* wurtzite AlN in P63mc, Be on Al's site next to Hf on Al's site, charge -1, spin 1/2, about C1 symmetry, nucleus: Be with 4 N at 1.77 to 1.94 Å, part of the defect, 2.92 Å from the atom with the most spin: PBEsol on HSE06 geometries isotropic hyperfine coupling constant for ⁹Be -1.13 MHz, axial component b of the beryllium-9 hyperfine tensor (A∥ = A_iso + 2b) -0.18 MHz, ⁹Be quadrupole coupling constant 0.40 MHz, Voronoi spin population of the atom 0.004 electrons